Simulation summary

[HSE] CuBr(110) grown on AlInAs2(100) [zincblende (110)] (remark: not checked against measurements): band offset VBM(CuBr) − VBM(AlInAs2) = -0.55 eV, band offset CBM(CuBr) − CBM(AlInAs2) = 0.21 eV